DFT results

compound & symmetry & case & functional & DOS within ~0.4 eV of E$_{F}$ [states/eV per atom] \\
\hline
SnGaRu$_{2}$Sc$_{4}$ & No. 166 & As substituting for Sn, 1 in 4 & r²SCAN+SOC & 0.484 \\